Computed values

| Compound | Symmetry | Case | Theory | Remark | Surface energy [J/m²] |
|---|---|---|---|---|---|
| HfPd2In | P4/mmm | (110) surface, 9.5 Å film | r²SCAN | - | 1.17 |
| Ti5In2Bi | I4/mmm | (100) surface, 10.4 Å film | r²SCAN | - | 1.37 |
| Pt2TiScCa | I-4m2 | (100) facet, t_film = 6.6 Å | HISS | doubtful: it includes the strain energy of another functional's geometry | 1.39 |
| Au3Pd4Ti4 | I4/mmm | (101) facet, t_film = 9.9 Å | GAM | doubtful: it includes the strain energy of another functional's geometry | 2.04 |
| NiRb2Sb2 | Cmcm | (100) facet, t_film = 14.7 Å | LDA | doubtful: it includes the strain energy of another functional's geometry | 0.25 |
| Cr2W3 | P4/mmm | (110) facet, t_film = 8.6 Å | PET-OMat-S (machine-learned potential) | - | 3.14 |
| GaCaLiN2 | P21/c | (010) facet, t_film = 13.8 Å | GGA-PBEsol | - | 1.40 |
| Cu2RbFrTe2 | Cm | (010) facet, t_film = 8.7 Å | MS-B86bl | doubtful: it includes the strain energy of another functional's geometry | 0.28 |
| Sc4OsCl4 | C2/c | (001) surface, 12.1 Å film | GGA-PBEsol | - | 1.27 |
| Li5NBr2 | Immm | (010) facet, t_film = 14.9 Å | optB88-vdW | doubtful: it includes the strain energy of another functional's geometry | 0.53 |
| MoV2CrN4 | P3m1 | (11-20) facet, t_film = 4.1 Å | HSE | doubtful: it includes the strain energy of another functional's geometry | 2.91 |
| Ti2BN | Cmcm | (001) surface, 4.5 Å film | HSE | doubtful: it includes the strain energy of another functional's geometry | 3.01 |
| Ni5Ti3 | P4/mmm | (110) facet, t_film = 8.7 Å | r2SCAN+rVV10 | - | 2.27 |
| Sc3Y4 | I4/mmm | (101) facet, t_film = 10.2 Å | PET-OMat-S (machine-learned potential) | - | 0.95 |
| perite BiPbO2Cl | - | (110) facet, t_film = 15.3 Å | OFR2 | doubtful: it includes the strain energy of another functional's geometry | 0.45 |
| MgPb4S4Se | C2/m | (110) surface, 11.6 Å film | r2SCAN+SOC | doubtful: it includes the strain energy of another functional's geometry | 0.38 |
| Ta3Zr2Ge4 | P21/c | (010) facet, t_film = 13.9 Å | GGA-PBEsol | - | 2.34 |
| Ag3PdSc4 | P4/mmm | (110) facet, t_film = 9.4 Å | HSE | doubtful: it includes the strain energy of another functional's geometry | 1.21 |
| NiHf2Ge2 | C2/m | (010) facet, t_film = 7.8 Å | r²SCAN | - | 2.19 |
| Mo2TaTi | P4mm | (110) facet, t_film = 4.4 Å | PET-OMat-S (machine-learned potential) | - | 2.28 |
| CoRhHfSc | F-43m | (110) facet, t_film = 11.2 Å | HISS | doubtful: it includes the strain energy of another functional's geometry | 2.01 |
| ZnRh5Mo4 | P4/mmm | (101) facet, t_film = 8.1 Å | MACE-MPA-0 (machine-learned potential) | - | 2.42 |
| Au4RhSc5 | P4/mmm | (110) facet, t_film = 9.4 Å | HSE | doubtful: it includes the strain energy of another functional's geometry | 1.21 |
| Au2ScSi | Cmcm | (001) facet, t_film = 13.9 Å | r²SCAN | - | 1.44 |